First-principles data

[r2SCAN+SOC] Fe₄CrTi₅ (P4/mmm, tetragonal): spin magnetisation = 0.13 T
[HSE06 hybrid DFT] Pb₅Te₄Se (I4/mmm, tetragonal): calculated least direct gap = 0.86 eV, calculated band gap with spin-orbit coupling = 0.11 eV, calculated least direct gap with spin-orbit coupling = 0.11 eV
[r2SCAN meta-GGA] SnIn₂Sr₂ (C2/m, monoclinic): field gradient Vzz (Sn) = -6.46 ×10²¹ V/m², field gradient's asymmetry (Sn) = 0.68
[r2SCAN meta-GGA] Sn₅In₅Ca₂ (P1̄, triclinic): plasma frequency = 4.82 eV, rms Fermi velocity = 7.53 ×10⁵ m/s, resistivity times mean free path = 17.3 ×10⁻¹⁶ Ω m², lowest plasma frequency = 4.06 eV, highest plasma frequency = 5.20 eV, resistivity times mean free path along best axis = 15.1 ×10⁻¹⁶ Ω m²
[r2SCAN+rVV10] MnSr₄As₄ (P4₂/nmc, tetragonal): magnetisation = 0.13 T, spin polarisation at Fermi level = 100 %
[r2SCAN+rVV10] CsHgRuCl6 (P312): volume = 31.9 Å³/atom
[r2SCAN meta-GGA] CeHO (R3̄m, rhombohedral): field gradient Vzz (O) = -0.166 ×10²¹ V/m², field gradient's asymmetry (O) = 0.31, quadrupole coupling size (O) = 0.103 MHz, highest NQR line (O) = 0.030 MHz, field gradient Vzz (H) = 0.07 ×10²¹ V/m², field gradient's asymmetry (H) = 0.67
[r2SCAN meta-GGA] Zn4B6O12Se (I-43m): field gradient Vzz (Se) = 0.00 ×10²¹ V/m²
[r2SCAN+rVV10] Ba6AuAs2N (P21/c): plasma frequency = 0.70 eV, rms Fermi velocity = 1.97 ×10⁵ m/s, resistivity times mean free path = 207 ×10⁻¹⁶ Ω m², lowest plasma frequency = 0.42 eV, highest plasma frequency = 0.98 eV, resistivity times mean free path along best axis = 112 ×10⁻¹⁶ Ω m²
[r2SCAN meta-GGA] GaZnMg₆ (Amm2, orthorhombic): mean Bader charge (Mg) = 1.23 e, mean Bader charge (Zn) = -2.35 e, mean Bader charge (Ga) = -2.49 e
[r2SCAN+rVV10] HNO₃XeF₂ (Pnma, orthorhombic): distance to the next valence band = 0.00 eV
[r2SCAN meta-GGA] Ag₃Pt (P6̄m2, hexagonal): calculated band gap with spin-orbit coupling = 0.00 eV
[r2SCAN+rVV10] C₃H₁₀CdCl₃N (Pnma, orthorhombic): elastic constant (C44) = 7.9 GPa, elastic constant (C55) = 7.1 GPa, elastic constant (C66) = 5.7 GPa
[r2SCAN meta-GGA] Zn₃Mg₄Ca₂ (C2/m, monoclinic): resistivity times mean free path along worst axis = 35.9 ×10⁻¹⁶ Ω m²
[r2SCAN+U+rVV10] Sn₂CrInCl₈ (P1̄, triclinic): electrons per atom (filled shells, In 5s) = 2.0, band centre from the valence band top (filled shells, In 5s) = -1.76 eV, electrons per atom (filled shells, In 5p) = 0.7, electrons per atom (filled shells, Cr 3d) = 4.5, band centre from the valence band top (filled shells, Cr 3d) = -2.83 eV, electrons per atom (filled shells, Sn 5s) = 1.9
[HSE06 hybrid DFT] attakolite (CaMnAl₄SiO₂₀P₃H₅): calculated band gap = 6.21 eV
[r2SCAN+rVV10] C₁₂H₁₀Ho₂O₁₆ (P1̄, triclinic): electron density of states mass = 5.8 m_e, effective density of conduction states at 300 K = 3.5e+20 per cm³, distance to the next conduction band = 0.15 eV, hole mass = 4.8 m_e, hole density of states mass = 6.6 m_e, effective density of valence states at 300 K = 4.2e+20 per cm³
[r2SCAN meta-GGA] Sr4GeBi (C2/c): electrons per atom (filled shells, Bi 6p) = 4.9, band centre from the Fermi level (filled shells, Bi 6p) = -2.37 eV
[r2SCAN shifted to the HSE06 gap] sibirskite (CaBO₃H): refractive index at long wavelengths = 1.62, electronic permittivity = 2.62, refractive index at 589 nm = 1.63, birefringence at long wavelengths = 0.081, birefringence at 589 nm = 0.083, Abbe number = 70 [expt.: refractive index = 1.643 (sibirskite, at 589 nm, middle principal value)]
[r2SCAN meta-GGA] AlV₄C₂Sb (P6̄m2, hexagonal): states at the Fermi level = 0.58 per eV per atom
[r2SCAN+rVV10] Y₄TeS₂ (R3̄m, rhombohedral): nearest neighbours (Y–S) = 2.71 Å, nearest neighbours (Y–Te) = 3.09 Å
[r2SCAN meta-GGA] NiLaSb (P6₃/mmc, hexagonal): mean Bader basin volume (La) = 22.8 Å³, mean Bader basin volume (Ni) = 18.5 Å³, mean Bader basin volume (Sb) = 30.2 Å³
[r2SCAN meta-GGA] Sc₄CNS₂ (P3̄m1, trigonal): electrons per atom (filled shells, Sc 3d) = 1.6, band centre from the Fermi level (filled shells, Sc 3d) = -3.28 eV, electrons per atom (filled shells, C 2p) = 3.5, band centre from the Fermi level (filled shells, C 2p) = -2.25 eV, electrons per atom (filled shells, N 2p) = 4.3, band centre from the Fermi level (filled shells, N 2p) = -4.13 eV
[r2SCAN meta-GGA] PuZrB4 (P6/mmm): absorption of a small sphere in water (400 to 700 nm) = 13 μm²/μm³, absorption of a small sphere in water (700 to 1350 nm) = 4.5 μm²/μm³